DFT results

Compound & Case & Theory & Remark & Result \\
\hline
α-cristobalite SiO₂ (101) with silanol number α_OH = 4.9 nm⁻² (single silanols) & O atom (in F4HO2W; bonded to H and O; donating an H bond to O) of the adsorbed product of the step O-WF5* + H2O2 → O-WF4(OOH)* + HF (earlier: WF6 binds at O-H and loses F as HF), coverage 0.61 × 10¹⁴ cm⁻² & r2SCAN ΔSCF on r2SCAN+rVV10 geometries & its lab check passed, but had no case like this; the product may have lower forms; less sure, as electrons probably drifted into a level that the hole pulls down & O 1s binding energy (referenced to the vacuum level of the adsorbate-free surface, calibrated to one measured line) 539.67 eV; ΔE_B(O 1s) relative to the substrate line 1.70 eV; ΔBE_final(O 1s) vs. substrate peak -0.24 eV \\
bare m-ZrO₂(-111) surface & O atom (bonded to O, and to 2 Zr of the surface) of intact adsorbed O3, coverage 0.75 × 10¹⁴ cm⁻² & PBEsol ΔSCF on r2SCAN+rVV10 geometries & its lab check passed, but had no case like this; less sure, as electrons probably drifted into a level that the hole pulls down & O 1s binding energy (referenced to the vacuum level of the adsorbate-free surface, calibrated to one measured line) 537.00 eV; ΔE_B(O 1s) relative to the substrate line 1.66 eV \\
clean (0001)-oriented α-Al₂O₃ surface & O atom (bonded to C and Ti) of intact adsorbed Ti(OMe)4, coverage 0.73 × 10¹⁴ cm⁻² & HSE06 ΔSCF on r2SCAN+rVV10 geometries & its lab check passed, but had no case like this & O 1s binding energy (referenced to the vacuum level of the adsorbate-free surface, calibrated to one measured line) 536.41 eV; ΔE_B(O 1s) relative to the substrate line 1.17 eV \\
hydroxylated wurtzite ZnO(10-10) with 3.0 on-top OH, 3.0 μ-OH and 3.0 H₂O per square nanometre & surface O atom (bonded to 3 Zn, and to Al of the adsorbate; 1.5 Å below the adsorbate-free surface's top heavy atom) beside the adsorbed product of the step O-H* + AlCl3 → O-AlCl2* + HCl, coverage 0.75 × 10¹⁴ cm⁻² & r2SCAN ΔSCF on r2SCAN+rVV10 geometries & its lab check passed, but had no case like this; the product may have lower forms & O 1s binding energy (referenced to the vacuum level of the adsorbate-free surface, calibrated to one measured line) 535.95 eV; ΔE_B(O 1s) relative to the substrate line 0.99 eV; O 1s BE shift from the substrate line (initial-state part only) 0.58 eV; ΔBE_final(O 1s) vs. substrate peak 0.41 eV \\
clean MgO(100) surface & surface O atom (bonded to 4 Mg, and to W of the adsorbate; 0.5 Å above the adsorbate-free surface's top heavy atom) beside intact adsorbed W(NtBu)2(NMe2)2, coverage 0.57 × 10¹⁴ cm⁻² & r2SCAN ΔSCF on r2SCAN+rVV10 geometries & its lab check passed, but had no case like this & O 1s binding energy (referenced to the vacuum level of the adsorbate-free surface, calibrated to one measured line) 534.29 eV; ΔE_B(O 1s) relative to the substrate line 0.42 eV; O 1s BE shift from the substrate line (initial-state part only) 1.13 eV; ΔBE_final(O 1s) vs. substrate peak -0.71 eV \\
monoclinic HfO₂(001) sandwiched between TiN(111) electrodes & O atom (bonded to 3 Hf at 2.01 to 2.12 Å; 2.4 Å from the defect's centre; 3.2 Å into the monoclinic HfO2(001) from the electrode's outer plane) at interstitial H (0.9 Å outside the electrode's outer plane) in a stack & LAK ΔSCF on r2SCAN geometries & atoms' shifts narrowly missed their lab check; one small model of the interface; the oxide's binding energies are probably too high & O 1s core-electron binding energy (CEBE) from the Fermi level, with one-line calibration to experiment 531.26 eV \\
HfO₂(-111) (monoclinic, hydroxylated, 2.3 terminal OH nm⁻² + 2.3 bridging OH nm⁻²) & surface O atom (bonded to Hf, and to W of the adsorbate; accepting an H bond from O; level with the adsorbate-free surface's top heavy atom) beside the adsorbed product of the step O-W(NtBu)2(NMe2)* + H2O → O-W(NtBu)2(OH)* + HNMe2 (earlier: W(NtBu)2(NMe2)2 binds at O-H and loses NMe2 as HNMe2), coverage 0.76 × 10¹⁴ cm⁻² & PBEsol ΔSCF on r2SCAN+rVV10 geometries & its lab check passed, but had no case like this; the product may have lower forms & O 1s binding energy (referenced to the vacuum level of the adsorbate-free surface, calibrated to one measured line) 535.53 eV; ΔE_B(O 1s) relative to the substrate line 0.18 eV \\
hydroxylated anatase TiO2(001), with 4.7 terminal OH per nm² & surface O atom (bonded to Ti; accepting 2 H bonds from O; 0.2 Å below the adsorbate-free surface's top heavy atom) beside reacted 1,3-dimethylimidazol-2-ylidene (turned into C5H9N2 (with H from the slab, with no bond to the surface)), coverage 0.78 per nm² & r2SCAN ΔSCF on r2SCAN+rVV10 geometries & the real surface's full reconstruction is left out; other products may be lower & O 1s binding energy (referenced to the vacuum level of the adsorbate-free surface, calibrated to one measured line) 535.08 eV; ΔE_B(O 1s) relative to the substrate line -0.57 eV; O 1s BE shift from the substrate line (initial-state part only) -0.84 eV; ΔBE_final(O 1s) vs. substrate peak 0.27 eV \\
hexagonal La₂O₃(0001) hydroxylated to 10.0 OH groups/nm² & surface O atom (bonded to H and 2 La; 0.1 Å above the adsorbate-free surface's top heavy atom) beside the adsorbed product of the step O-Zr(NEtMe)3* + H2O → O-Zr(NEtMe)2(OH)* + HNEtMe (earlier: Zr(NEtMe)4 binds at O-H and loses NEtMe as HNEtMe), coverage 0.83 × 10¹⁴ cm⁻² & r2SCAN ΔSCF on r2SCAN+rVV10 geometries & its lab check passed, but had no case like this; one of several forms of this termination; the surface is metastable, as it has a lower form; the product may have lower forms; a little less sure, as it converged slowly & O 1s binding energy (referenced to the vacuum level of the adsorbate-free surface, calibrated to one measured line) 534.40 eV \\
clean β-Si₃N₄(0001) surface & O atom (bonded to C; O-C 1.14 Å; one of 2 alike) of intact adsorbed dicobalt hexacarbonyl tert-butylacetylene, coverage 0.67 × 10¹⁴ cm⁻² & PBEsol ΔSCF on r2SCAN+rVV10 geometries & its lab check passed, but had no case like this; the surface is metastable, as it has a lower form; partly dissociated, with a bond stretched by over 18%; at best metastable, as a reacted form is lower; a bond of the surface opens; less sure, as electrons probably drifted into a level that the hole pulls down & O 1s binding energy (referenced to the vacuum level of the adsorbate-free surface, calibrated to one measured line) 538.88 eV \\
clean Pt(111) & O atom (in OH; bonded to H, and to 2 Pt of the surface) of the adsorbed product of the step H2O → OH* + H* (H2O dissociates at a bond to H), coverage 0.94 × 10¹⁴ cm⁻² & RPBE ΔSCF on r2SCAN+rVV10 geometries & the program warned about the relaxation's electronic state; the product may have lower forms & E_B(O 1s) (E_F = 0, calibrated to one experimental line) 530.46 eV \\
amorphous SiO2 between W(110) electrodes with 1.8 more O per nm² & O atom (bonded to 1 Si at 1.66 Å and 3 W at 2.12 to 2.34 Å; 2.8 Å from the defect's centre; 1.5 Å outside the electrode's outer plane) at interstitial O (1.2 Å outside the electrode's outer plane) in a stack & PBEsol ΔSCF on r2SCAN geometries & atoms' shifts narrowly missed their lab check; one small model of the interface; the stack has a lower, rebuilt form; the oxide's binding energies are probably too high & O 1s core-electron binding energy (CEBE) from the Fermi level, with one-line calibration to experiment 532.11 eV \\
clean W(110) & O atom (bonded to S) of intact adsorbed MeSO3H, coverage 0.88 × 10¹⁴ cm⁻² & PBEsol ΔSCF on r2SCAN+rVV10 geometries & its lab check passed, but had no case like this; at best metastable, as a reacted form is lower; a charge-transfer final state, so the main line may lie higher & E_B(O 1s) (E_F = 0, calibrated to one experimental line) 532.53 eV \\
Ru(0001) with a quarter monolayer of atomic oxygen adsorbed at hcp hollows in a (2×2) arrangement & surface O atom (bonded to 3 Ru, and to Hf of the adsorbate; 0.3 Å above the adsorbate-free surface's top heavy atom) beside reacted Hf(MeCp)2Me(OMe) (split into C13H17HfO (on O) and CH3 (on Ru)), coverage 0.57 × 10¹⁴ cm⁻² & r2SCAN ΔSCF on r2SCAN+rVV10 geometries & its lab check passed, but had no case like this; other products may be lower & E_B(O 1s) (E_F = 0, calibrated to one experimental line) 530.49 eV \\
bare Cu2O(111) & surface O atom (bonded to Cu, and to C and Al of the adsorbate; 1.2 Å above the adsorbate-free surface's top heavy atom) beside reacted AlMe3 (split into CH3Al (on O), CH3 (on O) and CH3CuO (with CuO from the slab, with no bond to the surface)), coverage 0.81 per nm² & r2SCAN ΔSCF on r2SCAN+rVV10 geometries & its lab check passed, but had no case like this; another termination may be more stable; the surface is metastable, as it has a lower form; includes a rearrangement of the slab; other products may be lower & O 1s binding energy (referenced to the vacuum level of the adsorbate-free surface, calibrated to one measured line) 536.45 eV; ΔE_B(O 1s) relative to the substrate line 0.72 eV; O 1s BE shift from the substrate line (initial-state part only) -0.91 eV; ΔBE_final(O 1s) vs. substrate peak 1.63 eV \\
TiN(001)/amorphous Ta₂O₅/TiN(001) with an excess of 5.2 O atoms nm⁻² & added O atom (bonded to 2 Ti at 1.81 to 1.82 Å with an angle of 102°; 1.8 Å into the amorphous Ta2O5 from the electrode's outer plane) at interstitial O (1.8 Å into the amorphous Ta2O5 from the electrode's outer plane) in a stack & LAK ΔSCF on r2SCAN geometries & atoms' shifts narrowly missed their lab check; one small model of the interface; includes a wider rearrangement of the stack; atoms move off their sites; the oxide's binding energies are probably too high & O 1s core-electron binding energy (CEBE) from the Fermi level, with one-line calibration to experiment 529.45 eV \\
monoclinic ZrO₂(010) sandwiched between TiN(001) electrodes with an excess of 5.5 O atoms/nm² & O atom (bonded to 2 Zr at 1.91 to 2.05 Å with an angle of 139°; 1.6 Å from the defect's centre; 2.6 Å into the monoclinic ZrO2(010) from the electrode's outer plane) at an O vacancy (4.2 Å into the monoclinic ZrO2(010) from the electrode's outer plane) in a stack & PBEsol ΔSCF on r2SCAN geometries & atoms' shifts narrowly missed their lab check; one small model of the interface; the oxide's binding energies are probably too high & O 1s core-electron binding energy (CEBE) from the Fermi level, with one-line calibration to experiment 530.62 eV \\
Ta₂O₅ (amorphous, 4.7 surface OH per nm²) & surface O atom (bonded to 2 Ta; 1.9 Å below the adsorbate-free surface's top heavy atom) beside the adsorbed product of the step O-H* + TaCl5 → O-TaCl4* + HCl, coverage 0.79 × 10¹⁴ cm⁻² & HSE06 ΔSCF on r2SCAN+rVV10 geometries & its lab check passed, but had no case like this; one small patch, and a learned potential made the glass; the surface is metastable, as it has a lower form; the product may have lower forms & O 1s binding energy (referenced to the vacuum level of the adsorbate-free surface, calibrated to one measured line) 534.67 eV; ΔE_B(O 1s) relative to the substrate line -0.65 eV \\
bare Al(111) & O atom (bonded to 3 Al of the surface) of reacted RuO4 (split into O3Ru (on Al) and O (on Al)), coverage 0.91 per nm² & PBEsol ΔSCF on r2SCAN+rVV10 geometries & its lab check passed, but had no case like this; other products may be lower & E_B(O 1s) (E_F = 0, calibrated to one experimental line) 531.23 eV \\
InGaZnO₄ (amorphous, 6.9 surface OH per nm²) & surface O atom (bonded to Ga, and to Si of the adsorbate; 0.3 Å below the adsorbate-free surface's top heavy atom; one of 2 alike) beside the adsorbed product of the step O-H* + O-SiH(NMe2)2* → (O)2SiH(NMe2)* + HNMe2 (earlier: SiH(NMe2)3 binds at O-H and loses NMe2 as HNMe2), coverage 0.86 × 10¹⁴ cm⁻² & r2SCAN ΔSCF on r2SCAN+rVV10 geometries & its lab check passed, but had no case like this; one small patch, and a learned potential made the glass; the surface is metastable, as it has a lower form; the product may have lower forms & O 1s binding energy (referenced to the vacuum level of the adsorbate-free surface, calibrated to one measured line) 535.57 eV; ΔE_B(O 1s) relative to the substrate line 1.03 eV; O 1s BE shift from the substrate line (initial-state part only) -0.09 eV; ΔBE_final(O 1s) vs. substrate peak 1.12 eV \\
bixbyite-phase Y₂O₃(111) after hydroxylation, with 3.1 OH/nm² in bridging positions & O atom (in C2F3O2; bonded to C, and to 2 Y of the surface) of the adsorbed product of the step OH* + CF3COOH → O2CCF3* + H2O, coverage 0.52 × 10¹⁴ cm⁻² & PBEsol ΔSCF on r2SCAN+rVV10 geometries & its lab check passed, but had no case like this; the product may have lower forms & O 1s binding energy (referenced to the vacuum level of the adsorbate-free surface, calibrated to one measured line) 536.59 eV; ΔE_B(O 1s) relative to the substrate line 3.45 eV \\
clean β-Ga₂O₃(010) surface & surface O atom (bonded to 2 Ga, and to Al of the adsorbate; 0.4 Å above the adsorbate-free surface's top heavy atom) beside reacted AlEt3 (split into C4H10Al (on Ga and O) and C2H5 (on Ga)), coverage 0.73 × 10¹⁴ cm⁻² & r2SCAN ΔSCF on r2SCAN+rVV10 geometries & its lab check passed, but had no case like this; the surface is metastable, as it has a lower form; other products may be lower & O 1s binding energy (referenced to the vacuum level of the adsorbate-free surface, calibrated to one measured line) 537.74 eV; ΔE_B(O 1s) relative to the substrate line 1.40 eV; O 1s BE shift from the substrate line (initial-state part only) 1.33 eV; ΔBE_final(O 1s) vs. substrate peak 0.07 eV \\
Ti₃AlC(001)/a-HfO₂/Ti₃AlC(001) MIM structure & O atom (bonded to 4 Hf at 2.04 to 2.56 Å; 3.2 Å from the defect's centre; 4.5 Å into the amorphous HfO2 from the electrode's outer plane) at F on O's site (1.8 Å into the amorphous HfO2 from the electrode's outer plane) in a stack & PBEsol ΔSCF on r2SCAN geometries & atoms' shifts narrowly missed their lab check; one small model of the interface; the stack's own moments are left out; the oxide's binding energies are probably too high & O 1s core-electron binding energy (CEBE) from the Fermi level, with one-line calibration to experiment 531.26 eV \\
bare GaN(10-10) & O atom (bonded to O, and to N of the surface) of intact adsorbed O3, coverage 1.01 per nm² & HSE06 ΔSCF on r2SCAN+rVV10 geometries & its lab check passed, but had no case like this; at best metastable, as a reacted form is lower; less sure, as electrons probably drifted into a level that the hole pulls down & O 1s binding energy (referenced to the vacuum level of the adsorbate-free surface, calibrated to one measured line) 538.04 eV \\